- Mg2Hg2Zn3Te7 [No. 160]: PET-OMat-S (machine-learned potential) bulk modulus 37 GPa